Simulation summary

We ran HSE06 on the (010) surface of FePd2Ni6 (C2/m) (7.1 Å film) and found that its magnetization M is 1.03 μB/atom.
When Pb substituting for Si in Ta2Si (I4/mcm) (1 in 8) is calculated with BEEF-vdW, the electronic DOS in a window of about ±0.4 eV centered on the Fermi energy is 0.608 states/eV per atom.
When TiTaMo3(010) surface (Fmm2) (4.5 Å film) is calculated with PBEsol, the surface energy per unit area is 2.71 J m-2.
When ScTe2(100) surface (Immm) (11.7 Å film) is calculated with HSE06, the calculated energy band gap is 0.00 eV.
When CoPt2Ni9 (P-3m1) is calculated with r²SCAN, the magnetization M is 0.81 μB/atom.
When neutral V_N (next to 1 Cr and 5 Ti) in Ti2CrCN2 (I4mm) (30-atom cell) is calculated with PBEsol (remark: not the ground state), the electronic DOS in a window of about ±0.4 eV centered on the Fermi energy is 0.426 states/eV per atom, the spin polarization near the Fermi level is 21.29 %, the total spin moment m_s of the cell is 10.78 μB and the largest local spin magnetic moment μ_spin is 1.939 μB.
We ran PBEsol on SrMg4Pd2 (P42/mnm) and found that its electronic DOS in a window of about ±0.4 eV centered on the Fermi energy is 0.420 states/eV per atom.
We ran HSE06 on RbHgSbSe3(001) surface (P21/c) (8.4 Å film) and found that its ionisation energy is 4.89 eV.
We ran HSE06 on the (010) surface of LuSeO3F (P21/m) (10.3 Å film) and found that its calculated energy band gap is 5.33 eV.
When O substituting for N (site 1 of 2) in Al5N4As (Cm) (1 in 12) is calculated with r²SCAN, the a-axis lattice constant is 5.513 Å, the b is 17.27 Å, the unit-cell edge length c is 3.124 Å, the mean dopant–neighbour distance over the 4 closest atoms is 2.052 Å and the change in cell volume per atom is 1.262 %.
When neutral Co_Ta in Ti2Ta2Co (I4/mmm) (25-atom cell) is calculated with WC (remark: doubtful), the total spin moment m_s of the cell is 1.231 μB.
We ran r2SCAN+D4 on Si_Sb in In4P2AsSb (P-4m2) (1 in 4) and found that its calculated largest gap near E_F is 0.216 eV and its calculated ε(lowest unoccupied) − ε(highest occupied) is 0.000 eV.
We ran PBEsol on neutral Xe_i in BaMg2As2O8 (R-3) (52-atom cell, from the pure elements) (remark: doubtful: the cell isn't fully relaxed) and found that its defect formation enthalpy ΔH_f is 5.34 eV.
When Al_Mn in Ag4Mn3Te8 (R-3m) (1 in 6) is calculated with PBEsol, the substitution energy is -0.73 eV.
We ran r²SCAN on MgRuSi4 (Fmmm) and found that its a-axis lattice constant is 8.442 Å, its b is 8.442 Å and its unit-cell edge length c is 10.46 Å.
When Fe10CoNi (P-1) is calculated with MEAM (force field), the B_0 is 181 GPa.